Calculated properties

Within r²SCAN, LaNbSi (space group P4/nmm) (ISPIN = 1) is found to have an incompressibility of 66 GPa.
C15b Laves phase CaMgNi4 was studied in r²SCAN, where its total magnetic moment per atom equals 0.23 μ_B/atom.